First-principles data

According to TPSS, tetragonal ordered Ga0.5Al0.5N [P4/nmm] (keeping the ScAlN2 lattice) has a calculated band gap of 1.14 eV.